Simulation summary

(0001) face of beta-Si3N4 bearing 6.0 NH2 and 6.0 NH species per square nanometre, N atom (in F4H3MoN2; bonded to 2 H and N; donating an H bond to F) of the adsorbed product of the step N-MoF5* + N2H4 → N-MoF4(NHNH2)* + HF (earlier: MoF6 binds at N-H and loses F as HF), coverage 0.67 × 10¹⁴ cm⁻² / r2SCAN ΔSCF on r2SCAN+rVV10 geometries (remark: its lab check passed, but had no case like this; the product may have lower forms) / N 1s BE (vs. E_vac of the adsorbate-free surface, one-point calibration to experiment): 403.62 eV / N 1s CLS relative to the substrate component: 3.20 eV / initial-state term of ΔEB(N 1s) relative to the substrate line: 2.31 eV / screening component of the substrate-referenced nitrogen 1s binding-energy shift: 0.89 eV
(101) face of alpha-cristobalite SiO2 carrying 4.9 hydroxyls per square nanometre as single silanols, N atom (in C5H15N2Si; bonded to 2 C and Si; accepting an H bond from O) of the adsorbed product of the step O-H* + SiMe2(NMe2)2 → O-SiMe(NMe2)2* + CH4, coverage 0.61 × 10¹⁴ cm⁻² / r2SCAN ΔSCF on r2SCAN+rVV10 geometries (remark: its lab check passed, but had no case like this; the product may have lower forms) / N 1s BE (vs. E_vac of the adsorbate-free surface, one-point calibration to experiment): 404.44 eV